Calculated properties

- Y6SeO12 (No. 148), oxygen-site carbon, crystallographic site 18f, atomic coordinates (0.03, 0.23, 0.4): r²SCAN with HSE06 band edges (remark: further charges may be stable) zero-phonon energy for hole capture at a centre of charge +3 1.97 eV, lattice reorganization energy λ (h⁺ capture, initial q = +3) 1.26 eV, mean energy of the phonons coupled to hole capture by a centre of charge +3 50 meV, lower limit on the Huang–Rhys factor for hole capture by a center of charge +3 25.3, classical nonradiative hole-trapping barrier (defect charge +3 before capture) 0.10 eV, luminescence band maximum for radiative capture of a hole by the defect with charge +3 0.71 eV
- BaSr3F8 (No. 221), strontium on the barium site: r²SCAN with HSE06 band edges (remark: Its formation energy is below zero at every Fermi level, so either the crystal takes up this defect in bulk, or a competing phase that would limit it isn't listed) E_ZPL (electron capture, initial charge +1) 6.86 eV, reorganisation energy λ for electron capture by a centre of charge +1 2.86 eV, mean phonon energy ħω for electron capture at q = +1 47 meV, lower bound on the electron–phonon coupling strength (Huang–Rhys S) for electron capture at defect charge +1 60.8, classical barrier height E_b for radiationless electron capture at defect charge +1 1.40 eV, PL band maximum ħω_max for radiative capture of a CBM electron in charge state +1 4.00 eV
- Bi2Pt2O7 (No. 227), oxygen-site carbon, crystallographic site 48f, atomic coordinates (0.42, 0.12, 0.12): r²SCAN with HSE06 band edges (remark: further charges may be stable) zero-phonon energy for hole capture at a centre of charge -1 1.21 eV, lattice reorganization energy λ (h⁺ capture, initial q = -1) 0.23 eV, mean energy of the phonons coupled to hole capture by a centre of charge -1 45 meV, lower limit on the Huang–Rhys factor for hole capture by a center of charge -1 5.1, classical nonradiative hole-trapping barrier (defect charge -1 before capture) 1.05 eV, luminescence band maximum for radiative capture of a hole by the defect with charge -1 0.98 eV
- SrIn2S4 (No. 70), indium-site nickel, Wyck. 32h, x/a = 0.09, y/b = 0, z/c = 0.95: r²SCAN+rVV10 with HSE06 band edges (remark: further charges may be stable) E_ZPL (electron capture, initial charge 0) 1.84 eV, reorganisation energy λ for electron capture by a centre of charge 0 0.46 eV, mean phonon energy ħω for electron capture at q = 0 31 meV, lower bound on the electron–phonon coupling strength (Huang–Rhys S) for electron capture at defect charge 0 15.1, classical barrier height E_b for radiationless electron capture at defect charge 0 1.03 eV, PL band maximum ħω_max for radiative capture of a CBM electron in charge state 0 1.38 eV